Task: estimate the r²SCAN on HSE06 geometries result for a F–C defect pair (F_O–C_O) in ferroelectric orthorhombic hafnium dioxide (charge 0, spin 1/2, on the O site with 3 Hf at a mean 2.10 Å and the O site with 4 Hf at a mean 2.18 Å, about C1 symmetry, nucleus: Hf with 6 O at 2.04 to 2.29 Å and 1 C at 2.23 Å, 2.23 Å from the atom with the most spin) (remark: this charge is never the stable one; the electron may be partly the host's own; the isotropic part lacks core polarization).
Answer: Hf-177 isotropic HFCC 45.1 MHz and dipolar ¹⁷⁷Hf hyperfine coupling constant T (A∥ = a_iso + 2T) 6.37 MHz

Q: What does r²SCAN on HSE06 geometries give for Sn on the Hf site (Sn_Hf) in zircon-type hafnium orthosilicate (charge -1, spin 1/2, about D2d symmetry, nucleus: Hf with 8 O at 2.08 to 2.32 Å, 3.61 Å from the atom with the most spin, mean of 4 alike) (remark: this charge is never the stable one; the isotropic part lacks core polarization)?
A: The Hf-177 isotropic HFCC is -1.91 MHz and the dipolar ¹⁷⁷Hf hyperfine coupling constant T (A∥ = a_iso + 2T) is 0.04 MHz.